Calculated properties

Ga7Te10 [R32], Li substituting for Ga (site 2 of 3), 1 in 14
functional: r²SCAN+SOC
remark: doubtful: it includes the strain energy of another functional's geometry
ΔE_sub: -0.7 eV

SiN2 [Pa-3], Mg substitutional on Si, 1 of 16 replaced
functional: HSE
remark: doubtful: it includes the strain energy of another functional's geometry
ΔE_sub: 5.9 eV

infinite-layer SrCuO2, Zn substitutional on Cu, 1 of 8 replaced
functional: r²SCAN
remark: doubtful
ΔE_sub: -1.2 eV

MnCoGa2 [I4/mmm], Al substitutional on Ga, 1 of 16 replaced
functional: r²SCAN
remark: doubtful: it relaxed to a cell whose proportions differ from the given one's by over 8%
ΔE_sub: -0.3 eV

WPd12 [Im-3], Co substitutional on Pd, 1 of 24 replaced
functional: SOGGA
remark: doubtful: it includes the strain energy of another functional's geometry
ΔE_sub: 0.6 eV

ScCoIn5 [P4/mmm], Cu substitutional on Co, 1 of 4 replaced
functional: GGA-PBEsol
remark: doubtful
ΔE_sub: 0.5 eV

URuSb [P-62m], Ir substitutional on Ru (next to 3 Sb and 6 U), 1 of 9 replaced
functional: DFT-LDA
remark: doubtful: it includes the strain energy of another functional's geometry
ΔE_sub: -0.3 eV

baddeleyite-type TaNO, Cr substitutional on Ta, 1 of 8 replaced
functional: r²SCAN+rVV10
remark: doubtful: it includes the strain energy of another functional's geometry
ΔE_sub: 4.9 eV

HfTiCu3 [P4/nmm], Sc substitutional on Hf, 1 of 8 replaced
functional: r²SCAN
ΔE_sub: -0.4 eV

Cu2ZnSnO4 [C2/m], Ga substitutional on Zn, 1 of 4 replaced
functional: WC
remark: doubtful: it includes the strain energy of another functional's geometry
ΔE_sub: -0.3 eV

Sn5Te7 [P-3m1], P substitutional on Te (site 1 of 4), 1 of 21 replaced
functional: PET-OMAD-S (machine-learned potential)
remark: doubtful: it includes the strain energy of another functional's geometry
ΔE_sub: 0.8 eV

ordered Hg0.5Zn0.5Te [P1], Al substitutional on Zn (site 1 of 3), 1 of 6 replaced
functional: DFT-LDA
remark: doubtful: it includes the strain energy of another functional's geometry
ΔE_sub: 0.5 eV

BaCuBiSe3 [P-1], Cd substitutional on Cu, 1 of 6 replaced
functional: HSE
remark: doubtful: it includes the strain energy of another functional's geometry
ΔE_sub: 0.8 eV

beta-WB [Cmcm], Mo substituting for W, 1 in 14
functional: r²SCAN
ΔE_sub: -0.4 eV

L12 Fe3Pt [Pm-3m], V substituting for Fe, 1 in 24
functional: r²SCAN
remark: doubtful: it includes the strain energy of another functional's geometry
ΔE_sub: -0.4 eV

CuAl2-type AgIn2, Hf substitutional on Ag, 1 of 8 replaced
functional: GGA-PBEsol
ΔE_sub: 0.4 eV